Calculated properties

Formula & System & Theory & Remark & Result \\
\hline
the aqueous cleavage of the Si-O bond of SiH2(OSiH3)-OSiH3 (a cluster model of hydrogen silsesquioxane) by HF with H3O⁺ & 3 further explicit waters, etchant at 1 mol/L, its parts already together, associative path & ωB97M-V/C-PCM//B3LYP-D4 & this method missed its lab check & largest free energy barrier at 25 °C measured from the reactants or any preceding minimum 75.1 kJ/mol; log10 of the Eyring rate constant per bond (s⁻¹) at 25 °C and 1 M preassociated etchant -0.4 \\
the aqueous cleavage of the Zr-O bond of Zr(OH)3-OZr(OH)3 (a cluster model of ZrO2) by HF & 3 further explicit waters, etchant at 1 mol/L, an alternative to the lowest path found, a path on which the metal first binds the new group & r2SCAN-D4/SMD//B3LYP-D4 & this method missed its lab check; the metal has fewer neighbors than in many solids, so may react far more easily than its film; the metal may hold too few waters; ωB97M-V's barriers on metals are below measured ones; forms with a further bridge, which can be much lower, were left out & largest free energy barrier at 25 °C measured from the reactants or any preceding minimum 47.5 kJ/mol \\
N(CH3)4⁺-assisted Si–O cleavage by aqueous OH⁻ in the Si(OSiH3)(OH)2-OSiH3 model of SiO2 & reactants plus 3 explicit H2O, preformed etchant complex conc. 1 M, associative mechanism & ωB97M-V/C-PCM//B3LYP-D4 & this method missed its lab check & largest free energy barrier at 25 °C measured from the reactants or any preceding minimum 56.6 kJ/mol; log10 of the Eyring rate constant per bond (s⁻¹) at 25 °C and 1 M preassociated etchant 2.9 \\
aqueous Si-N scission of Si(OH)3-N(SiH3)2 (SiN cluster model) by 2 HF & reactants plus 3 explicit H2O, preformed etchant complex conc. 1 M, associative mechanism & ωB97M-V/C-PCM//B3LYP-D4 & this method missed its lab check; ωB97M-V's Si-N barriers are far below those from measured etch rates & largest free energy barrier at 25 °C measured from the reactants or any preceding minimum 73.6 kJ/mol; log10 of the Eyring rate constant per bond (s⁻¹) at 25 °C and 1 M preassociated etchant -0.1 \\